Ge on Si's site next to Pt on Si's site in diamond cubic Si (Fd-3m) (net spin 0 μB at charge 0 and 1 μB at charge -1) was studied in r²SCAN (remark: the spin is unsure; the pair isn't bound at some charges; this method missed its lab check), where its transition level above valence band (0/-1) equals 0.73 eV and its transition level below conduction band (0/-1) equals 0.05 eV.

Au in an interstitial position (Au_i) in zinc blende gallium(III) antimonide (F-43m, no. 216) was studied in DD-RSH-CAM (remark: an unsure finite-size correction; a lower state may be missing; spin-orbit coupling matters here, and is left out; less sure for a partly filled d or f shell; a charge may not be stable; this method missed its lab check), where its transition level above valence band (+1/0) equals 0.78 eV, its transition level below conduction band (+1/0) equals 0.24 eV, its transition level above valence band (0/-1) equals 0.93 eV and its transition level below conduction band (0/-1) equals 0.08 eV.

Within r2SCAN with HSE06 band edges, an As substitutional on O (AsO) in cubic strontium titanium trioxide (Pm-3m, no. 221) (remark: an unsure finite-size correction; a charge may not be stable; the host's gap is unsure; this method missed its lab check) is found to have a transition level above valence band (+7/+6) of 0.66 eV and a transition level below conduction band (+7/+6) of 2.67 eV.

A N–Si defect pair (NO–SiAl) in alpha-aluminum(III) oxide (lowest-energy structure taken separately for each charge) was studied in r²SCAN (remark: not checked against measurements), where its transition level above valence band (+1/0) equals 1.52 eV, its pressure coefficient of the transition level's height above the valence band (+1/0) equals -4 meV/GPa and its pressure coefficient of the transition level's depth below the conduction band (+1/0) equals 53 meV/GPa.

a single interstitial W atom in a-GeSe (most stable site in each amorphous cell, cell-averaged) was studied in PBEsol on r2SCAN geometries (remark: not checked against measurements; a learned potential made the glass), where its transition level above valence band (+3/+1) equals 0.07 eV and its transition level above valence band (+1/0) equals 0.30 eV.

Within G0W0@r2SCAN + r2SCAN relaxation energies, a W substitutional on Al (WAl) in magnesium aluminium oxide spinel (Fd-3m, no. 227) (remark: spin-orbit coupling matters here, and is left out; less sure for a partly filled d or f shell; an unsure finite-size correction; the host's gap may be too narrow; not converged with the cell's size; not checked against measurements) is found to have a transition level above valence band (+3/+2) of 2.56 eV.

A C substitutional on La (CLa) in hexagonal lanthanum sesquioxide (P-3m1, no. 164) (net spin moment: 1 μB for charge 0, 0 μB for charge -1, metastable defect configuration for charge 0) was studied in HISS (remark: it has rearranged away from the named sites; one charge is never the lowest (negative U); this method missed its lab check), where its transition level above valence band (0/-1) equals 3.19 eV and its transition level below conduction band (0/-1) equals 2.71 eV.

A Fe substitutional on Pb (FePb) in lead zirconate titanate 50/50 (R3m, no. 160) (at the 3a Wyckoff position with 9 O nearest neighbours, average distance 2.77 Å) was studied in HSE06 (remark: a lower state may be missing; less sure for a partly filled d or f shell; the host's gap is unsure; this method missed its lab check), where its transition level above valence band (+2/+1) equals 0.66 eV, its transition level below conduction band (+2/+1) equals 3.26 eV, its transition level above valence band (+1/0) equals 1.70 eV and its transition level below conduction band (+1/0) equals 2.22 eV.